Calculated properties

Task: estimate the r2SCAN+rVV10 result for tetragonal Zr3GeO8(001) on top of cubic Ni(100) (remark: an idealized interface; this method failed its lab check).
Answer: inverse interfacial capacitance density in the optical limit -1.1 m²/F and EOT increase with ions held fixed -0.4 Å